compound  space group  case  theory  remark  result
W adatom on a freestanding h-BN monolayer  -  -  dielectric-dependent range-separated hybrid r2SCAN  -  thermodynamically stable charge state with the Fermi level at mid-gap 0.00 e; highest thermodynamically stable charge state 1 e; lower limit of the stable charge-state range -1 e
gaseous Ir(iPr-amd)⁻  -  doublet, rearranged, anion of: (N,N'-diisopropylacetamidinato)iridium  ωB97X-D3(BJ)  a ground state's spin is unsure  net atomic charge of iridium in the Hirshfeld scheme -0.40 e; Hirshfeld spin population on the Ir atom 0.99
gaseous S(OiPr)  -  name: isopropoxosulfur  ωB97M-V//ωB97X-D3(BJ)  not checked against measurements  ionization energy (adiabatic) 8.43 eV
underdense amorphous InGaZnO<sub>4</sub> of density 5.53 g/cm³  -  O atom (bonded to 3 In and 1 Zn at 1.94 to 2.61 Å), defect-free quenched configuration #3  LAK on r2SCAN geometries  such values missed their lab check; a learned potential made the glass  ¹⁷O quadrupole coupling constant (C_Q) 4.91 MHz
Ni(CH<sub>3</sub>N(CH<sub>2</sub>)CH<sub>2</sub>CH(CH<sub>3</sub>)O) adspecies on (111)-oriented Ni  -  -  r2SCAN+rVV10//rev-vdW-DF2  the same calculation in rev-vdW-DF2 missed its lab check  formation energy relative to Ni(s), CH<sub>4</sub>(g), NH<sub>3</sub>(g), H<sub>2</sub>O(g) and H<sub>2</sub>(g) 4.83 eV
solid Ga(C11H24NOS)3 (C11H24NOS has SMILES CCN(CC)CC([O-])CSC(C)(C)C)  -  crystal of discrete molecules packed in P-1, 2 f.u. in the primitive cell  r2SCAN-D4//rev-vdW-DF2  the same calculation in rev-vdW-DF2 missed its lab check on differences between like compounds  sublimation energy at 0 K without ZPE 182.5 kJ/mol; Δ<sub>sub</sub>H at 298 K (approximated by static Δ<sub>sub</sub>E − 2RT) 177.6 kJ/mol; D4 term of the sublimation energy excluding zero-point and thermal effects 130.1 kJ/mol
reaction Ru(CH2CHCH2)2(cod)(g) + 3 CH3CH2OH(g) → Ru(s) + 14/3 CH3CHCH2(g) + 3 CH3CHO(g)  -  cod: 1,5-cyclooctadiene  ωB97M(2) with measured sublimation enthalpies  the same calculation in ωB97M-V missed its lab check  ΔH<sub>r</sub> at 298 K 1.35 eV
bixbyite In<sub>2</sub>O<sub>3</sub>  Ia-3, cubic  point defect O<sub>i</sub>, charge +1, spin 1/2, about C1 symmetry, nucleus: In with 5 O at 2.07 to 2.20 Å, 2.92 Å from the atom with the most spin  DD-PBE0 on HSE06 geometries  -  e²Qq/h of ¹¹⁵In -136 MHz; Voronoi spin population of the atom 0.002 electrons
reaction of gaseous Mo(C<sub>6</sub>H<sub>6</sub>)<sub>2</sub> with 2 SiH<sub>3</sub>N(CH<sub>3</sub>)<sub>2</sub>(g) to give solid MoSi<sub>2</sub>, 2 C<sub>6</sub>H<sub>6</sub>(g), 2 CH<sub>3</sub>NCH<sub>2</sub>(g) and 4 H<sub>2</sub>(g)  -  -  r2SCAN+rVV10//rev-vdW-DF2  this method missed its lab check, putting depositions too far uphill  reaction energy without zero-point or thermal corrections -0.05 eV; thermodynamic driving force as ΔG of reaction at 200 °C, each gas at 1 bar -3.51 eV; thermodynamic driving force as ΔG of reaction at 300 °C, each gas at 1 bar -4.13 eV; thermodynamic driving force as ΔG of reaction at 400 °C, each gas at 1 bar -4.76 eV
H-passivated Ge(100)-2×1 with each dimer atom bonded to one H  -  reaction Ge-H* + SiH2Cl2 → Ge-Cl* + SiH3Cl, 1.28 nm² supercell  r2SCAN+rVV10  -  Ge–Cl bond length of the newly formed bond in the product 2.19 Å
CHNH(ads) → CH(ads) + NH(ads) on NbSi<sub>2</sub>(10-12) with Si termination  -  -  RPBE//rev-vdW-DF2  -  activation energy (E<sub>a</sub>) relative to the adsorbed reactant state 0.72 eV
α-cristobalite SiO2(101) with 4.9 single silanols per nm², after adsorbing 4.9 HF per nm²  -  1.63 nm² cell  RPBE//r2SCAN+rVV10  -  change in the vacuum level from the unmodified surface, with potentials aligned deep in the slab 0.98 eV
gas-phase reaction Ti(NMe2)4 + H2S → Ti(NMe2)3(SH) + HNMe2  -  -  CCSD(T)//PBE0-D3(BJ)  not checked against measurements  reaction enthalpy change, ΔH<sub>rxn</sub> (298 K) -32.9 kJ/mol
reaction Ir(EtCp)(cod)* → Ir(EtCp)* + cod* on Ir(111) precovered with 7.4 O per nm²  -  1.61 nm² cell, cod: 1,5-cyclooctadiene  harmonic transition-state theory on r2SCAN+rVV10//rev-vdW-DF2  the same calculation in rev-vdW-DF2 missed its lab check on clean surfaces' barriers; includes a transfer of charge that depends on the cell, and is probably overstated; DFT didn't follow the whole path; may be too fast, as any rise to the separated fragments isn't counted  decadic logarithm of the forward rate coefficient in s⁻¹ at 200 °C -6.1; decadic logarithm of the forward rate coefficient in s⁻¹ at 300 °C -2.6; decadic logarithm of the forward rate coefficient in s⁻¹ at 400 °C -0.2
gaseous Ir(allyl)(CO)  -  name: (allyl)(carbonyl)iridium  PBE0-D3(BJ)//ωB97X-D3(BJ)  not checked against measurements  ionisation energy (vertical) 7.59 eV; ionization energy (adiabatic) 7.45 eV; E(neutral) − E(anion) with both at the neutral equilibrium geometry 1.01 eV; adiabatic electron affinity 1.22 eV; vertical photodetachment energy of the anion 1.35 eV
Sc<sub>5</sub>Ge<sub>3</sub>  P6<sub>3</sub>/mcm, hexagonal  r2SCAN-relaxed structure  r2SCAN + SOC + Boltzmann transport with a constant relaxation time  the same calculation in r2SCAN missed its lab check on Hall coefficients for a constant mean free path  normal Hall coefficient at 295 K (low field along a, negative for n-type conduction) -5.34 ×10⁻¹⁰ m³/C; 295 K low-field ordinary Hall coefficient (B along c, electrons negative, holes positive) -1.49 ×10⁻¹⁰ m³/C; orientationally averaged weak-field ordinary Hall coefficient at 295 K -4.06 ×10⁻¹⁰ m³/C